Computed values

Compound & Case & Functional & Remark & Breaking Ru-C bond distance at the TS [Å] & Imaginary frequency of the transition state (magnitude, rigid slab) [cm^-1] & q_Bader(ads) at the TS [e] & ZPE(TS) − ZPE(reactant state) [eV] \\
\hline
reaction Ru(dmbd)(CO)2* → Ru(CO)2* + dmbd* on Al/Ru-terminated RuAl(110) & dmbd: 2,3-dimethylbutadiene & rev-vdW-DF2 & the saddle is mainly another motion than the bond's breaking & 2.15 & 64 & -2.26 & -0.06 \\